ωB97X-D3(BJ) run on intermediate of the gas-phase ligand exchange AlH(CH3CH(CH3)O)(CH3) + BH3 → AlH2(CH3CH(CH3)O) + BH2CH3, singlet, with both the reactant and the product bonds finished: Al-C distance (bond that the reaction breaks) = 2.16 Å, Al-C Mayer bond order (bond that the reaction breaks) = 0.43, B-H distance (bond that the reaction breaks) = 1.29 Å, B-H Mayer bond order (bond that the reaction breaks) = 0.52, Al-H distance (bond that the reaction forms) = 1.73 Å, Al-H Mayer bond order (bond that the reaction forms) = 0.43
harmonic transition-state theory on optB88-vdW//rev-vdW-DF2 run on reaction Si₃H₈* + F* → SiH₃SiH₂SiH₂* + HF* on Si/Ti-terminated C54-TiSi₂(131) (axes a < b < c) (remark: the same calculation in rev-vdW-DF2 missed its lab check on barriers; a bond is so stretched that an adsorbate may be little more than its pieces; only an estimate, as no saddle converged; further bonds break past the saddle) finished: log10 of the backward rate constant in s⁻¹ (300 °C, per site at unit coverages) = 3.1